DFT results

dipalladium silicide (P-62m), Si self-interstitial, near-⟨001⟩ Si-Si split interstitial on the Si site
functional: PBEsol + dilute-defect thermodynamics with r²SCAN vibrations
remark: not checked against measurements; the vibrations may not be converged with the k-points; the crystal distorts easily, so it may depend on the cell; may be far off, as the crystal is nearly unstable; may depend on the cell's size
base-10 logarithm of the equilibrium number of defects per lattice site at 400 °C in the stoichiometric compound: -10.0
log10 of the equilibrium defect concentration per lattice site at 400 °C with 0.2 at.% excess Pd: -17.4
log10 of the equilibrium defect concentration per lattice site at 400 °C with 0.2 at.% excess Si: -2.5

cleavage of the B(SiH3)2–SiH3 bond in gas-phase B(SiH3)3
functional: B2GP-PLYP-D3(BJ)//ωB97X-D3(BJ)
remark: not checked against measurements
D_0: 3.44 eV

α-cristobalite SiO2(101) with 4.9 Si-H per nm², reaction Ru(tmm)(CO)3 → Ru(tmm)(CO)2* + CO (Ru(tmm)(CO)3 = tricarbonyl(trimethylenemethane)ruthenium), 1.63 nm² cell, gas at 10 Pa
functional: transition-state theory on r²SCAN+rVV10
remark: this method missed its lab check on sticking probabilities; a higher saddle may lie on the way
lg(r_net / s⁻¹) per site, competing pathways excluded, T = 150 °C: -17.4
lg(r_net / s⁻¹) per site, competing pathways excluded, T = 250 °C: -14.0
lg(r_net / s⁻¹) per site, competing pathways excluded, T = 350 °C: -11.6
lg(r_net / s⁻¹) per site, competing pathways excluded, T = 450 °C: -9.8

CHC(O)CHC(C)O adsorbed on Mo(111)
functional: r²SCAN+rVV10//rev-vdW-DF2
remark: the same calculation in rev-vdW-DF2 missed its lab check
formation energy taking CH4(g), H2O(g) and H2(g) as reference states: 4.25 eV

bilayer of α-In2Se3 (fourfold side up) on α-In2Se3 (fourfold side down) in AbBcA BcAaB stacking, stacking listed bottom to top, anions in uppercase
functional: r²SCAN+rVV10
remark: not checked against measurements
VB maximum at 0.30 of the Γ-to-M segment (upper vacuum level set to zero): -5.300 eV
VBM weight on layer 1 from the bottom: 50 %
VBM weight on layer 2 from the bottom: 50 %
CBM energy at the Γ point referenced to the top-surface vacuum level: -4.278 eV
fraction of the CBM state localized on layer 1 from the bottom: 50 %
fraction of the CBM state localized on layer 2 from the bottom: 50 %

single Cl-for-O substitution in amorphous-phase InGaZnO4, O site, original bond lengths Zn–O 1.97 Å, Ga–O 2.01 Å, In–O 2.11 and 2.54 Å
functional: r²SCAN
remark: a learned potential made the glass; not checked against measurements; one site in one model
V_O filling energy per ½Cl2 (charge 0 vacant, +1 occupied, εF at the CBM, negative if energy is released): -2.33 eV
V_O filling energy per ½Cl2 (charge +2 vacant, +1 occupied, εF at the CBM, negative if energy is released): -2.31 eV

amorphous Al2O3 surface bearing 7.2 OH groups per nm², reaction O-H* + HfCl4 → O-HfCl3* + HCl, 1.11 nm² slab cell, gas phase at 10 Pa
functional: transition-state theory on optB88-vdW//r²SCAN+rVV10
remark: r2SCAN+rVV10 missed its lab check on sticking probabilities; includes a surface proton's move; one patch of a glass that a learned potential made; other bonds change too; the saddle may be that of another motion; the slab has a lower form
Arrhenius Ea of the reaction from the adsorbed state at 250 °C: 0.77 eV
log10[k(250 °C)/s⁻¹] for the adsorbed precursor state reacting: 6.9

RhHfSi (Pnma), crystal structure from r2SCAN, cell edges b, a, c in order of increasing length
functional: r²SCAN+SOC
G/A (ballistic) across (111): 0.437 ×10¹⁵ S/m²

surface monovacancy on fcc Cu(110), unreconstructed surface
functional: PBEsol + transition-state theory with r²SCAN vibrations
remark: the same calculation in r2SCAN missed its lab check on pure metals' adatoms
log10 of the defect diffusion coefficient in cm²/s at 300 °C perpendicular to [-110]: -9.5
log₁₀(δD_s,⊥ / cm³ s⁻¹) at 100 °C, perpendicular to [-110]: -26.4
log₁₀(δD_s,⊥ / cm³ s⁻¹) at 300 °C, perpendicular to [-110]: -20.2
log₁₀(δD_s,⊥ / cm³ s⁻¹) at 400 °C, perpendicular to [-110]: -18.5

beta-trisilicon tetranitride, P dopant on a N site, N site with 3 Si ligands, mean bond length 1.74 Å, net spin moment 0 μB when the charge is 0 and 1 μB when it is -1
functional: DD-r²SCAN
remark: one charge is never the lowest (negative U); such values missed their lab check
vertical PL energy, conduction band electron captured by the defect at q = 0: 0.09 eV
vertical defect-to-conduction-band transition energy, initial charge -1: 3.13 eV
vertical emission energy for radiative capture of a hole by the defect in charge state -1: 3.82 eV
vertical hole photoionization energy of the defect in charge state 0: 6.86 eV

gas-phase reaction TaCl5(PH3) → TaCl5 + PH3
functional: ωB97M(2)//PBE0-D3(BJ)
remark: not checked against measurements
reaction enthalpy for bond cleavage at 298 K: 64.6 kJ/mol

Si–O bond-breaking reaction between H2O and the organosilicate low-k model compound Si(CH3)(OH)2-OSiH3 in the aqueous phase, 3 additional explicit water molecules, pure water, associative mechanism
functional: ωB97M-V/SMD//B3LYP-D4
remark: this method missed its lab check
reactant complex (RC) electronic energy relative to infinitely separated reactants: -40.4 kJ/mol
electronic energy of TS1 (Si–O bond formation and 2 H transfers) relative to the separated reactants: 46.9 kJ/mol
ΔEel(separated reactants → intermediate adduct): 42.9 kJ/mol
electronic energy ΔEel of the second TS (H transfer with rupture of the Si–O bond) referenced to the infinitely separated reactants: 47.7 kJ/mol
electronic energy ΔE of the product complex referenced to the free reactants: -23.1 kJ/mol

gas-phase ion-pair dissociation e⁻ + RuOF3 → RuOF2⁺ + F⁻ + e⁻
functional: PBE0-D3(BJ)//ωB97X-D3(BJ)
remark: not checked against measurements; a ground state's spin is unsure
thermodynamic threshold (T = 0 K): 10.35 eV

exit-channel complex of the gas-phase Rh(CH2CHCH2)3 + AlCl3 → Rh(CH2CHCH2)2Cl + Al(CH2CHCH2)Cl2 ligand exchange, spin multiplicity 1
functional: ωB97X-D3(BJ)
Al–C separation for the bond created by the reaction: 1.95 Å
MBO of the Al–C bond that forms in the reaction: 1.09

monoclinic HfO2 (P21/c), Au on Hf's site, charge +1, atom: O with 3 Hf at 2.06 to 2.12 Å, 2.8 Å from the defect
functional: HSE06 ΔSCF on r²SCAN geometries
remark: such values missed their lab check
O 1s binding energy shift with respect to the corresponding site in the pristine bulk: -0.54 eV
O 1s XPS chemical shift vs. the mean of all oxygen sites in the defect-free crystal: -0.28 eV

Li2MgIn (Fm-3m), r2SCAN structure
functional: LAK + Boltzmann transport with a constant mean free path
remark: not checked against measurements
transverse Lorentz-force magnetoresistance Δρ/ρ (mean over three axes, B × MFP = 100 T nm): 0.73 %
transverse Lorentz-force magnetoresistance Δρ/ρ (mean over three axes, B × MFP = 1000 T nm): 28 %
longitudinal Lorentz-force magnetoresistance Δρ/ρ0 (three-axis mean, B × mean free path = 100 T nm): 0.36 %
longitudinal Lorentz-force magnetoresistance Δρ/ρ0 (three-axis mean, B × mean free path = 1000 T nm): 15 %

zincblende gallium monoarsenide (F-43m), Sn dopant on a Ga site, lowest-energy configuration for each charge state
functional: r²SCAN
Ω_rel for q = +1 with EF at the valence-band maximum: 12.7 Å^3
relaxation volume (charge state +1, electron reservoir at the CBM): 30.5 Å^3
change in formation energy per unit tensile biaxial strain in the (001) plane for charge state +1 with the Fermi level at the valence band maximum: -66 meV/%
strain derivative of the defect formation energy under uniaxial tension along [110], charge state +1, Fermi level at the VBM: -32 meV/%

gas-phase reaction Ti(SiMe3)Cl3 → TiCl3 + SiMe3
functional: PBE0-D3(BJ)
r(Ti-Si), leaving ligand, reactant geometry: 2.562 Å
Σ(Wiberg-Mayer bond orders) to the leaving ligand: 0.83
relaxed force constant of the breaking bond: 115 N/m
Bader fragment charge of the leaving ligand before dissociation: 0.09 e
electronic dissociation energy to frozen fragments: 186 kJ/mol

a shorted capacitor of polar (Pca21) Hf0.5Zr0.5O2 (111) between Cr(111) electrodes, 6 cation planes thick, ordered alloy, bcc Cr strained to fit the film, abrupt single-domain model, polarization counted from cubic fluorite
functional: r²SCAN+rVV10
remark: not checked against measurements; the electrode is strained by up to 6.0%
polarization along the film normal for the mid-film structure at zero electric field, with respect to cubic fluorite: 37.9 μC cm⁻²
out-of-plane strain at the film center relative to bulk with the same in-plane lattice parameters: -0.2 %

the aqueous cleavage of the Si-N bond of Si(NH2)2(OH)-NHSiH3 (a cluster model of silicon nitride) by HF2⁻, 3 further explicit waters, etchant at 1 mol/L, associative path
functional: DLPNO-CCSD(T)/CBS//B3LYP-D4 plus ωB97M-V/SMD solvation
remark: this method missed its lab check
Gibbs free energy of the reactant complex relative to the separated reactants at 25 °C: 23.8 kJ/mol
Gibbs energy of activation Δ‡G for TS1 measured from the isolated reactants (formation of the Si-F bond, 25 °C): 45.5 kJ/mol
G_rel of the 1st intermediate (adduct, T = 25 °C, referenced to separated reactants): -34.8 kJ/mol
G_rel of intermediate 2 (adduct, 25 °C, reference: reactants at infinite separation): 52.9 kJ/mol
Gibbs free energy of the third intermediate (adduct) relative to the separated reactants at 25 °C: 11.7 kJ/mol
ΔG of the product complex vs. separated reactants (25 °C): -44.6 kJ/mol

gas-phase reaction In(acnac) → In + acnac, acnac: 4-methylamino-3-penten-2-onato
functional: a collision-limit estimate on ωB97M-V//PBE0-D3(BJ)
remark: not checked against measurements; spin-orbit coupling is treated only roughly
log10 of the upper limit to the high-pressure-limit rate constant (s⁻¹) at 200 °C: -20.6
log10 of the upper limit to the high-pressure-limit rate constant (s⁻¹) at 300 °C: -14.1
log10 of the upper limit to the high-pressure-limit rate constant (s⁻¹) at 400 °C: -9.5

amorphous In-Ga-Zn-O (In:Ga:Zn = 3:1:2), O atom (bonded to 2 In, 1 Ga and 1 Zn at 1.84 to 2.29 Å), quenched structure 1, no defects
functional: LAK on r²SCAN geometries
remark: such values missed their lab check; a learned potential made the glass
C_Q(¹⁷O): -2.70 MHz

clean Si(001)-(2×1) under +3.0% biaxial strain, reaction As (second layer) + Si (top layer) → As (top layer) + Si (second layer) (direct exchange between the top two layers; the two bonded atoms swap places directly, with no adatom or vacancy to help), A = 2.51 nm² per surface cell
functional: HSE06-D3(BJ)//r²SCAN+rVV10
remark: not checked against measurements; a bare dimer is flat rather than buckled in some state; a higher saddle may lie on the way; a structure isn't fully relaxed; its electronic state is in doubt; on this stretched face a flat dimer may be lower
activation energy barrier (Ea): 1.44 eV
reverse barrier from an intermediate: 2.25 eV

tetragonal P42/nmc ZrO2 with Gd substituting 6.25% of the cation sites and charge-compensating vacancies on 1.56% of the O sites, on a (111) polar-phase template at +3% epitaxial strain, in its own energetically favored orientation, one Zr30Gd2O63 quasirandom configuration
functional: r²SCAN
remark: the same calculation in r2SCAN+rVV10 missed its lab check; the tetragonal cell is distorted, and is tetragonal only on average
total energy minus that of the monoclinic film: 14.8 meV per formula unit